DFT results

Ti8FeAg3 [P4/mmm]; r²SCAN; 400–700 nm absorption cross section per volume of a sphere in water in the small-particle limit 13 μm²/μm³; 700–1350 nm absorption cross section per volume of a sphere in water in the small-particle limit 3.7 μm²/μm³
In5Rh6Sc [#65]; r²SCAN; mean Bader basin volume V_Bader of Sc 9.9 Å3; mean Bader basin volume V_Bader of Rh 18.6 Å3; mean Bader basin volume V_Bader of In 15.1 Å3
Ir3Sr2O8 [#12]; r²SCAN; elastic modulus c44 43.9 GPa; elastic modulus c55 51.0 GPa; elastic modulus c66 17.5 GPa; elastic modulus c15 -7.8 GPa; elastic modulus c25 -6.1 GPa; elastic modulus c35 -13.8 GPa
Nd2Te3 [#62]; r²SCAN+rVV10 (remark: 4f levels left out); ∂Eg/∂p -54.3 meV/GPa; theoretical V(dE_g/dV) 2.96 eV; theoretical derivative of the smallest direct gap with respect to ln V 2.96 eV; inverse volume compressibility 54.5 GPa
HoMgSn [I4/mmm]; r²SCAN; λ at the reflectance dip 690 nm; reflectance at the dip minimum 43 %
PbF4 [#139]; GW (G0W0@r²SCAN); theoretical energy band gap 5.00 eV
MoNb15 [#65]; r²SCAN; lightness in the CIE L*a*b* color space 80; redness (a*) 1; CIELAB b* -2; chroma C* 2
SnAu2Ba2P [#187]; r²SCAN; shortest Au–P bond length 2.65 angstrom; shortest Au–Sn bond length 2.65 angstrom; shortest Ba–Au bond length 3.45 angstrom
Bi2Sr2Ba [#164]; r²SCAN shifted to the HSE06 gap+SOC; static refractive index n(0) 3.00; electronic contribution to the dielectric constant 9.00; index of refraction at 589 nm 3.59; birefringence in the long-wavelength limit 0.075; Δn at 589 nm 0.596; direct absorption edge (α = 1 μm⁻¹) 1.27 eV
Au2ScCa [#123]; r²SCAN; 400–700 nm absorption cross section per volume of a sphere in water in the small-particle limit 30 μm²/μm³; 700–1350 nm absorption cross section per volume of a sphere in water in the small-particle limit 7.4 μm²/μm³
KCs5F6 [#12]; r²SCAN; effective mass of holes in a direction inclined at 2° to [10−1] 1.6 m0; effective hole mass parallel to b 6.8 m0; effective mass of holes in a direction inclined at 2° to [101] 6.9 m0
Ni7Fe2 [#162]; r²SCAN; elastic modulus c11 347 GPa; elastic modulus c12 141 GPa; elastic modulus c13 122 GPa; elastic modulus c33 400 GPa; elastic modulus c44 82.4 GPa; elastic modulus c15 42.1 GPa